Crystal, Space group, System, Functional, Remark, Result
zinc-blende AlP, F-43m, "Ru on Al's site, charge +1, no free-carrier scattering, 1e20 defects/cm³", HSE06 (partly with r2SCAN force constants) + T-matrix and Boltzmann transport, the same calculation in r2SCAN missed its lab check on dopants that give free carriers; the defect's scattering is probably a little low, phonon thermal conductivity kph at 300 K for a Casimir length of 20 nm 10.8 W/(m·K); phonon thermal conductivity kph at 300 K for a Casimir length of 100 nm 21.1 W/(m·K); phonon thermal conductivity kph at 300 K for a Casimir length of 1000 nm 34.0 W/(m·K)
beta-Si3N4, No. 176, "Se-on-N substitution, N position 2c on the triad axis, defect charge -1, n_defect = 1 × 10²⁰ cm⁻³, carrier–phonon scattering omitted, orientation-averaged", PBEsol (partly with r2SCAN force constants) + T-matrix and Boltzmann transport, the same calculation in r2SCAN missed its lab check on dopants that give free carriers; may not be converged in the phonon mesh; this method makes the pure crystal's conductivity far too high, LTC at 300 K with the defect modelled solely by its mass difference ΔM 91.6 W/(m·K)
zinc-blende ZnSe, F-43m, "As on Zn's site, charge +1, no free-carrier scattering, 1e20 defects/cm³", r2SCAN + T-matrix and Boltzmann transport, this method missed its lab check on dopants that give free carriers, LTC at 300 K with the defect modelled solely by its mass difference ΔM 18.1 W/(m·K)
3C-SiC, F-43m, "interstitial Cr, charge +1, 5 unpaired electrons, no free-carrier scattering, 1e20 defects/cm³", PBEsol (partly with r2SCAN force constants) + T-matrix and Boltzmann transport, the same calculation in r2SCAN missed its lab check on dopants that give free carriers; the defect's scattering is probably a little low; leaves out scattering by the defect's spin or reorientation; may not be converged in the phonon mesh, lattice thermal conductivity at 300 K with defect scattering from force-constant changes only (defect mass neglected) 292 W/(m·K)
baddeleyite (ZrO2), -, "C-on-O substitution, three-coordinate oxygen site, charge state -2, defect density 1 × 10^20 cm^-3, without electron-phonon scattering, orientationally averaged", r2SCAN + T-matrix and Boltzmann transport, this method missed its lab check on dopants that give free carriers; the defect's scattering is probably a little low; the host's anharmonic force constants fit less well than usual, lattice thermal conductivity at 300 K with defect scattering from force-constant changes only 9.44 W/(m·K)
zinc blende Ge0.5Si0.5, -, "Ag-on-Ge substitution, ordered approximant, net defect charge -1 e, e-ph scattering omitted", r2SCAN + T-matrix and Boltzmann transport, "this method missed its lab check on dopants that give free carriers; rough, as its electronic state depends on the k-points; the real, disordered material conducts heat much less well; sensitive to a small gap between the defect's levels", "lattice thermal conductivity at 300 K for a defect concentration of 1 × 10¹⁷ cm⁻³ 125 W/(m·K); lattice thermal conductivity (LTC) with 1 × 10^18 defects/cm^3 at T = 300 K 109 W/(m·K); lattice heat conductivity for 1 × 10¹⁹ defects per cubic centimeter at 300 K 72.2 W/(m·K); κph (T = 300 K, N_def = 1 × 10²⁰ cm⁻³) 30.6 W/(m·K)"
beta-Ga2O3, -, "N interstitial defect, uncharged defect with 1 unpaired spin, mean over directions", r2SCAN + T-matrix and Boltzmann transport, this method missed its lab check; leaves out scattering by the defect's spin or reorientation, "lattice thermal conductivity at 300 K for a defect concentration of 1 × 10¹⁷ cm⁻³ 18.7 W/(m·K); lattice thermal conductivity (LTC) with 1 × 10^18 defects/cm^3 at T = 300 K 18.7 W/(m·K); lattice heat conductivity for 1 × 10¹⁹ defects per cubic centimeter at 300 K 18.5 W/(m·K); κph (T = 300 K, N_def = 1 × 10²⁰ cm⁻³) 16.6 W/(m·K); phononic thermal conductivity at 300 K with 1 × 10²¹ defects per cubic centimetre 10.6 W/(m·K)"
GaN, -, "Al interstitial defect, +1 charge state, 1 × 10²⁰ defects per cm³, excluding scattering by free carriers, isotropic average", r2SCAN + T-matrix and Boltzmann transport, this method missed its lab check on dopants that give free carriers; the defect's scattering is probably a little low, phonon thermal conductivity kph at 300 K for a Casimir length of 20 nm 14.6 W/(m·K); phonon thermal conductivity kph at 300 K for a Casimir length of 100 nm 29.5 W/(m·K); phonon thermal conductivity kph at 300 K for a Casimir length of 1000 nm 49.7 W/(m·K)
AlSb, F-43m, "interstitial O, neutral", r2SCAN + T-matrix and Boltzmann transport, "this method missed its lab check; rough, as an atom is too loosely held to be harmonic", "lattice thermal conductivity at 300 K for a defect concentration of 1 × 10¹⁷ cm⁻³ 62.7 W/(m·K); lattice thermal conductivity (LTC) with 1 × 10^18 defects/cm^3 at T = 300 K 61.3 W/(m·K); lattice heat conductivity for 1 × 10¹⁹ defects per cubic centimeter at 300 K 52.0 W/(m·K); κph (T = 300 K, N_def = 1 × 10²⁰ cm⁻³) 25.8 W/(m·K); phononic thermal conductivity at 300 K with 1 × 10²¹ defects per cubic centimetre 9.03 W/(m·K)"
MgO, Fm-3m, "Pd on Mg's site, neutral, 2 unpaired electrons, 1e20 defects/cm³", HSE06 (partly with r2SCAN force constants) + T-matrix and Boltzmann transport, the same calculation in r2SCAN missed its lab check; leaves out scattering by the defect's spin or reorientation, LTC at 300 K with the defect modelled solely by its mass difference ΔM 44.8 W/(m·K); lattice thermal conductivity at 300 K with defect scattering from force-constant changes only 50.8 W/(m·K)
ZnTe, F-43m, "Ga on Zn's site, charge +1, no free-carrier scattering, 1e20 defects/cm³", PBEsol (partly with r2SCAN force constants) + T-matrix and Boltzmann transport, the same calculation in r2SCAN missed its lab check on dopants that give free carriers, LTC at 300 K with the defect modelled solely by its mass difference ΔM 21.6 W/(m·K)
alpha-Al2O3, R-3c, "interstitial Fe, neutral, 2 unpaired electrons, 1e20 defects/cm³, averaged over directions", r2SCAN + T-matrix and Boltzmann transport, this method missed its lab check; leaves out scattering by the defect's spin or reorientation; may not be converged in the phonon mesh, phonon thermal conductivity kph at 300 K for a Casimir length of 20 nm 10.3 W/(m·K); phonon thermal conductivity kph at 300 K for a Casimir length of 100 nm 15.3 W/(m·K); phonon thermal conductivity kph at 300 K for a Casimir length of 1000 nm 21.4 W/(m·K)
diamond-cubic Ge, Fd-3m, "Nb on Ge's site, charge +1, Nb relaxed off the site, like an interstitial beside a vacancy, no free-carrier scattering", r2SCAN + T-matrix and Boltzmann transport, "this method missed its lab check on dopants that give free carriers; rough, as it's largely extrapolated to long waves; rough, as its electronic state depends on the k-points", phononic thermal conductivity at 300 K with 1 × 10²¹ defects per cubic centimetre 11.4 W/(m·K)
InP, -, "C interstitial defect, neutral charge state, spin magnetic moment 2 μB", HSE06 (partly with r2SCAN force constants) + T-matrix and Boltzmann transport, "the same calculation in r2SCAN missed its lab check; leaves out scattering by the defect's spin or reorientation; rough, as an atom is too loosely held to be harmonic", "lattice thermal conductivity at 300 K for a defect concentration of 1 × 10¹⁷ cm⁻³ 71.0 W/(m·K); lattice thermal conductivity (LTC) with 1 × 10^18 defects/cm^3 at T = 300 K 66.0 W/(m·K); lattice heat conductivity for 1 × 10¹⁹ defects per cubic centimeter at 300 K 48.1 W/(m·K); κph (T = 300 K, N_def = 1 × 10²⁰ cm⁻³) 25.9 W/(m·K); phononic thermal conductivity at 300 K with 1 × 10²¹ defects per cubic centimetre 11.8 W/(m·K)"
bixbyite In2O3, No. 206, "Na-on-In substitution, indium site of C2 point symmetry, charge q = -2, scattering from mobile carriers omitted, [defect] = 1 × 10²⁶ m⁻³", r2SCAN + T-matrix and Boltzmann transport, this method missed its lab check on dopants that give free carriers; the defect's scattering is probably a little low; the change in the bonds probably reaches beyond the atoms calculated, phonon thermal conductivity kph at 300 K for a Casimir length of 20 nm 3.52 W/(m·K); phonon thermal conductivity kph at 300 K for a Casimir length of 100 nm 5.82 W/(m·K); phonon thermal conductivity kph at 300 K for a Casimir length of 1000 nm 9.75 W/(m·K)
Si, -, "Cu interstitial defect, 1 × 10²⁰ cm⁻³ neutral defects, each with 1 unpaired spin", HSE06 (partly with r2SCAN force constants) + T-matrix and Boltzmann transport, the same calculation in r2SCAN missed its lab check; leaves out scattering by the defect's spin or reorientation, phonon thermal conductivity kph at 300 K for a Casimir length of 20 nm 14.7 W/(m·K); phonon thermal conductivity kph at 300 K for a Casimir length of 100 nm 30.0 W/(m·K); phonon thermal conductivity kph at 300 K for a Casimir length of 1000 nm 46.6 W/(m·K)